Calculations on the (100) surface of LiMgAuSn (F-43m) (ending in half a plane of MgSn over LiAu) with DFT-r2SCAN yield a work function φ of 3.9 eV.